Calculated properties

* Pd-Sn compound Pd₅Sn (C2, #5): DFT-r2SCAN mean distance between the palladium site and the 12 closest atoms 2.807 angstrom
* Pd2Fe7 (P-31m), on the lattice of Co2Fe7: DFT-r2SCAN (remark: doubtful: the cells may be in different spin or electronic states, so their differences needn't come from the stated change) mean distance between the palladium site and the 12 closest atoms 2.423 angstrom